At the r²SCAN level, Ca2NiAuN (space group P4/mmm) shows a number of electrons in occupied 3d states per Ni atom of 8.7, an occupied Ni 3d band centre relative to EF of -2.19 eV, a number of electrons in occupied 5d states per Au atom of 9.9, an occupied Au 5d band centre relative to EF of -4.92 eV, a number of electrons in occupied 2p states per N atom of 4.6 and an occupied N 2p band centre relative to EF of -4.04 eV. At the HSE level, Mg₂BiSbO₆ (space group R3) shows a calculated Eg (direct) of 3.77 eV, a calculated band-gap energy (incl. SOC) of 3.36 eV and a calculated direct band gap with SOC of 3.50 eV. According to r²SCAN, Zn₂Cu₄MnTi (space group P4/mmm) has a formation energy of -0.11 eV atom⁻¹. According to r²SCAN, AlAuCu₂ (space group P4/mmm) has a Cu-site Vzz of -2.45 ×10²¹ V/m², an EFG asymmetry parameter η at the Cu site of 0.18, a magnitude of the Cu quadrupole coupling constant of 13.0 MHz, a highest nuclear quadrupole resonance frequency of copper of 6.56 MHz, an Al-site Vzz of 0.15 ×10²¹ V/m² and an EFG asymmetry parameter η at the Al site of 0.00. At the r²SCAN+rVV10 level, CuCr₂O₇·2H₂O (space group P2₁/c) shows a me* of 18.00 m0. According to r²SCAN shifted to the HSE06 gap with spin–orbit coupling, AlTlCs₂H₆ (space group Fm-3m) has a long-wavelength refractive index of 2.32, a high-frequency relative permittivity of 5.38, an index of refraction n for 589 nm light of 2.83, an E_onset (direct absorption, α = 1/μm) of 2.06 eV, a calculated absorption onset energy minus bandgap of 0.45 eV and an E_onset (direct absorption, α = 10/μm) of 2.36 eV. At the r²SCAN+rVV10 level, Sc₂La₂Sb₂P (space group I4/mmm) shows a number of electrons in occupied 5s states per Sb atom of 1.6, an occupied Sb 5s band centre relative to EF of -9.64 eV, a number of electrons in occupied 5p states per Sb atom of 3.9, an occupied Sb 5p band centre relative to EF of -2.85 eV, a number of electrons in occupied 3p states per P atom of 3.8 and an occupied P 3p band centre relative to EF of -3.81 eV. According to r²SCAN, RuLaCa₂O₆ (space group P-1) has a K/μ of 2.25, a longitudinal sound velocity of 6.56 km s⁻¹, a shear wave velocity of 3.46 km s⁻¹, a vm of 3.87 km s⁻¹, a Debye temperature θD of 487 K and a minimum lattice thermal conductivity κ_min of 1.3 W/m-K. At the r²SCAN level, InPt₃Pd₄ (space group C2/m) shows a lightness (L*) of 85, a CIE a* of 1, a b* coordinate in CIELAB colour space of 4 and a CIELAB chroma C* of 4. At the r²SCAN level, AgZnF4 (space group P21/c) shows a K/μ of 3.66, a longitudinal sound velocity of 4.69 km s⁻¹, a shear wave velocity of 2.10 km s⁻¹, a vm of 2.37 km s⁻¹, a Debye temperature θD of 301 K and a minimum lattice thermal conductivity κ_min of 0.90 W/m-K. According to r²SCAN, Au₅Rh₂La₄ (space group P2/m) has an unscreened plasma energy of the conduction electrons of 2.81 eV, an unscreened plasma energy (minimum over polarisation directions) of 2.24 eV, a lowest plasmon energy ħω_pl of 11.61 eV, a solar absorptance αs (opaque) of 45 %, a fraction of daylight transmitted by a 10-nm-thick film of 29 % and a width of the photon-energy range with hyperbolic dispersion of 0.00 eV. At the r²SCAN level, SnNi₂Tb₆ (space group Immm) shows a real part of the dielectric constant at a wavelength of 633 nm of -2.2 and an ε″(633 nm) of 18. At the r²SCAN level, Ba3Ag3In (space group Cmcm) shows an In-site Vzz of -5.96 ×10²¹ V/m², an EFG asymmetry parameter η at the In site of 0.34, a magnitude of the In quadrupole coupling constant of 111 MHz and a highest nuclear quadrupole resonance frequency of indium of 18.4 MHz. According to r²SCAN+rVV10, Hg₂SbP (space group R3m) has a cell volume per atom of 24.2 A^3/atom. At the r²SCAN level, Ni₉MnGe₂ (space group P4/mmm) shows an interband ε2 at 3 eV of 13 and an interband ε2 at 5 eV of 7.7. According to r²SCAN, TlAu₃Cs₄ (space group Pmm2) has an interband ε2 at 3 eV of 4.2 and an interband ε2 at 5 eV of 3.4.